{"compound": "CrGdCl6", "space_group": "C2", "method": "r²SCAN+U+rVV10 shifted to the HSE06 gap", "long-wavelength limit of the optical refractive index n∞": 1.85, "high-frequency dielectric constant ε∞": 3.41, "RI at 589 nm": 1.89, "optical birefringence (λ → ∞)": 0.045, "birefringence (λ = 589 nm)": 0.050, "reciprocal dispersive power": 28}
{"compound": "WNb11", "space_group": "Immm", "method": "r2SCAN meta-GGA", "ρλ along the worst axis [×10⁻¹⁶ Ω m²]": 6.30}